Simulation summary

1. amorphous InGaZnO$_4$ quenched at 3 K/ps, Ga atom (neighbours O at 1.81, 1.85, 1.87 and 1.87 Å; nearest metal Zn at 2.80 Å; 2.29 Å from the defect) at an O vacancy (charge +2; the missing O was bonded to 2 In, 1 Ga and 1 Zn; nearest metals In at 2.0 Å, Zn at 2.1 Å, Ga at 2.3 Å, In at 2.8 Å and In at 2.8 Å): r2SCAN (remark: such values missed their lab check; a learned potential made the glass; includes a lasting rearrangement of the glass) quadrupole coupling C_Q of ⁷¹Ga 16.1 MHz, field-gradient asymmetry η 0.47